Computed values

hexagonal V5CN4 (space group P-6m2)
functional: r²SCAN
volume: 8.6 Å^3/atom

monoclinic Pr4O5Se (space group Cm)
functional: r²SCAN
volume: 18.6 Å^3/atom

hexagonal Sn3Th3La2C (space group P6_3/mcm)
functional: r²SCAN+rVV10
volume: 28.1 Å^3/atom

hexagonal AlMg2 (space group P-62m)
functional: GGA-PBEsol
volume: 20.3 Å^3/atom